DFT results

the reaction Ni(acac)* + H* → Ni* + Hacac* on Al-terminated NiAl(100) (Hacac: acetylacetone (enol), acac: acetylacetonate) was studied in rev-vdW-DF2 (remark: the saddle is only one stage's, and another may be higher; DFT didn't follow the whole path; an earlier saddle may be higher), where its Ni-C distance in the transition state (breaking bond) equals 2.08 Å, its O-H distance in the transition state (forming bond) equals 1.30 Å, its magnitude of the transition state's imaginary frequency (rigid slab) equals 1314 cm-1, its net Bader charge on the adsorbate in the transition state equals -4.16 e and its zero-point correction to the forward barrier equals -0.10 eV. Within rev-vdW-DF2, the reaction Ni(Cp)* → Ni* + (Cp)* on Al-terminated Ni2Al3(10-11) (remark: a much lower path may exist) is found to have a Ni-C distance in the transition state (breaking bond) of 2.28 Å, a magnitude of the transition state's imaginary frequency (rigid slab) of 76 cm-1, a net Bader charge on the adsorbate in the transition state of -3.58 e and a zero-point correction to the forward barrier of -0.13 eV.